Task: estimate the PET-OMat-S+D3(BJ) (machine-learned potential) result for Li2HfI6 (R-3).
Answer: shear modulus (Hill average) 11.08 GPa, Young's modulus (Hill average) 27.03 GPa, elastic constant C11 39.61 GPa, elastic constant C12 10.99 GPa, elastic constant C13 5.39 GPa and elastic constant C33 26.13 GPa

Q: What does DFT (r2SCAN) give for Li4Sr3SnGeN6 (Cm)?
A: The volume is 13.7 Å³/atom.

Task: estimate the hybrid DFT (HSE06) result for Rb2CdBr4 (I4/mmm).
Answer: lowest optical phonon at the zone centre (negative if imaginary) 19.37 cm⁻¹

Task: estimate the DD-r2SCANH+SOC result for Ca2AlNbO6 (I4/m) (lattice fixed to that of Sr2AlNbO6).
Answer: calculated smallest direct gap 5.726 eV

Q: What does DFT-PBEsol give for SnGeO2 (P21)?
A: The highest zone-centre vibration of the computed cell is 491.5 cm⁻¹ and the energy of mixing from SnO and GeO in the P213 structure is -6.937 meV/atom.

Task: estimate the DFT (r2SCAN) result for RuWCN (Pmn21).
Answer: density of states within about 0.2 eV of the Fermi level 0.413 states/eV per atom

Q: What does hybrid DFT (HSE06) give for Pb4CdSTe4 (R-3m) (at p = 4 GPa)?
A: The volume is 29.3 Å³/atom.

Q: What does hybrid DFT (HSE06) give for Heusler Co2MnGa (Fm-3m) (uniaxially strained by +4.5% along [111], zero transverse strain) (remark: doubtful)?
A: The lowest optical phonon at the zone centre (negative if imaginary) is 143.0 cm⁻¹.

Task: estimate the GFN1-xTB (tight binding) result for AlB4N5 (R3m) (-0.5% (0001) biaxial strain).
Answer: volume 6.9 Å³/atom

Task: estimate the HISS result for BeCu2GeSe4 (I-42m).
Answer: calculated band gap 1.32 eV

Task: estimate the GW (G0W0 from r2SCAN) result for Li5PS (P4/mmm).
Answer: calculated smallest direct gap 3.432 eV

Task: estimate the DFT (LDA) result for RuAl7 (Pmmm).
Answer: density of states within about 0.2 eV of the Fermi level 0.401 states/eV per atom

Q: What does hybrid DFT (HSE06) give for CaPdAg4 (F-43m)?
A: The calculated band gap is 0.00 eV.

Q: What does DFT-PBEsol give for L10 iron platinum (P4/mmm) (+3% [100] uniaxial strain) (remark: doubtful)?
A: The energy relative to the unstrained cell is 11.71 meV/atom.

Task: estimate the DFT (r2SCAN) result for ordered RhBiSe0.75S0.25 (R3) (-0.8% [11-20] uniaxial strain).
Answer: volume 20.8 Å³/atom

Task: estimate the hybrid DFT (HSE06) result for Mg2Zn2S3Te (Amm2) (at 3 GPa).
Answer: longest distance from S to its first shell of neighbours 2.475 Å and change in volume -4.657 %